Simulation summary

- Ni2PtGa (P4/mmm): DFT-r2SCAN Ni spin moment magnitude (with SOC) 0.51 μB, total ms (with SOC) 0.96 μB per formula unit
- Na4Pu3HfS8 (R-3m, no. 166): DFT-r2SCAN Pu spin moment magnitude (with SOC) 4.67 μB, total ms (with SOC) 15.53 μB per formula unit
- Na3Bi3US8 (R-3m, no. 166): r2SCAN+rVV10 U spin moment magnitude (with SOC) 1.76 μB
- CaFeO2I (C2/m): r2SCAN+U Fe spin moment magnitude (with SOC) 3.81 μB
- FrNaHgF6 (P312, no. 149): DFT-r2SCAN Hg spin moment magnitude (with SOC) 0.57 μB, F spin moment magnitude (with SOC) 0.23 μB
- V4CrIr (Cmmm): DFT-r2SCAN V spin moment magnitude (with SOC) 0.42 μB, Cr spin moment magnitude (with SOC) 0.87 μB
- TaFeGa (Imma): DFT-r2SCAN Fe spin moment magnitude (with SOC) 2.32 μB, total ms (with SOC) 2.27 μB per formula unit
- Rb2CuICl3 (Aea2, no. 41): r2SCAN+U+rVV10 Cu spin moment magnitude (with SOC) 0.52 μB
- RbCd2PuCl8 (P-1): r2SCAN+rVV10 Pu spin moment magnitude (with SOC) 4.54 μB, total ms (with SOC) 4.85 μB per formula unit
- Ra4YbMn3O12 (R-3m): r2SCAN+U Yb spin moment magnitude (with SOC) 0.97 μB, Mn spin moment magnitude (with SOC) 2.53 μB, total ms (with SOC) 1.11 μB per formula unit
- CsBaPuO4 (I4mm, no. 107): r2SCAN+U Pu spin moment magnitude (with SOC) 2.55 μB
- PaNpO4 (R-3m): r2SCAN+U Np spin moment magnitude (with SOC) 3.28 μB
- LaUCl6 (P-6, no. 174): r2SCAN+U U spin moment magnitude (with SOC) 2.67 μB
- WOF3 (P212121): r2SCAN+U W spin moment magnitude (with SOC) 0.41 μB
- Y4ZnC2Bi (P-6m2, no. 187): DFT-r2SCAN Zn spin moment magnitude (with SOC) 0.19 μB, total ms (with SOC) 1.13 μB per formula unit
- EuICl (Pnma, no. 62): r2SCAN+rVV10 Eu spin moment magnitude (with SOC) 6.87 μB, total ms (with SOC) 6.98 μB per formula unit
- AcFeTh2N5 (I4/mcm, no. 140): DFT-r2SCAN Fe spin moment magnitude (with SOC) 2.60 μB
- UPb (I41/amd, no. 141): DFT-r2SCAN U spin moment magnitude (with SOC) 2.63 μB
- Na4MnPu3S8 (R-3m): DFT-r2SCAN Mn spin moment magnitude (with SOC) 4.44 μB, Pu spin moment magnitude (with SOC) 4.30 μB, total ms (with SOC) 8.56 μB per formula unit
- Bi3AmRu4O14 (R-3m, no. 166): DFT-r2SCAN Am spin moment magnitude (with SOC) 5.00 μB, Ru spin moment magnitude (with SOC) 0.94 μB, total ms (with SOC) 5.34 μB per formula unit
- TlTi2Te4 (C2/m, no. 12): r2SCAN+rVV10 Ti spin moment magnitude (with SOC) 0.53 μB
- TiW4 (C2/m, no. 12): DFT-r2SCAN Ti spin moment magnitude (with SOC) 0.21 μB
- U2Cu4As5 (I4/mmm): DFT-r2SCAN U spin moment magnitude (with SOC) 2.07 μB
- AgIrCl2F4 (C2/m): DFT-r2SCAN Ag spin moment magnitude (with SOC) 0.15 μB, Ir spin moment magnitude (with SOC) 0.66 μB, total ms (with SOC) 1.77 μB per formula unit